θ-CuAl2/C/θ-CuAl2 stack ((110) leads, Al-terminated bottom lead, Al2-terminated top lead, 11.5 C atoms/nm²), bottom layer named first, in-plane close-packed directions parallel by r2SCAN meta-GGA (remark: an idealized interface; a lower structure may exist) => shortest C-Al distance 1.98 Å, shortest C-Cu distance 2.12 Å